Simulation summary

1. largely disordered Be3Ta deposited on a-HfO2, interfacial oxygen 2 nm⁻²: DFT (r2SCAN) (remark: a learned potential made the glass) metal work function after separation from the dielectric 4.289 eV, work of separation W_sep without relaxation 3.571 J/m²
2. crystalline W3TaC4 deposited on a-HfO2, interfacial oxygen 7 nm⁻²: DFT (r2SCAN) (remark: a learned potential made the glass) metal work function after separation from the dielectric 5.515 eV
3. largely disordered Ba3Hf on amorphous HfO2 with 4.5 O/nm² between them: DFT (r2SCAN) (remark: a learned potential made the glass) metal work function after separation from the dielectric 2.640 eV
4. Mo3Ag deposited on a-Al2O3: DFT (r2SCAN) (remark: a learned potential made the glass) metal work function after separation from the dielectric 3.959 eV, work of separation W_sep without relaxation 1.067 J/m²
5. crystalline NbPt deposited on a-Al2O3, interfacial oxygen 2 nm⁻²: DFT (r2SCAN) (remark: a learned potential made the glass) metal work function after separation from the dielectric 4.817 eV, work of separation W_sep without relaxation 2.675 J/m²
6. crystalline TiWN2 deposited on a-HfO2: DFT (r2SCAN) (remark: a learned potential made the glass) metal work function after separation from the dielectric 3.157 eV, work of separation W_sep without relaxation 2.355 J/m²
7. crystalline Ta3HfN4 on amorphous HfO2: DFT (r2SCAN) (remark: a learned potential made the glass) metal work function after separation from the dielectric 4.799 eV, work of separation W_sep without relaxation 1.007 J/m²
8. crystalline VW on amorphous Al2O3 with 4.5 O/nm² between them: DFT (r2SCAN) (remark: a learned potential made the glass) metal work function after separation from the dielectric 5.143 eV, work of separation W_sep without relaxation 2.415 J/m²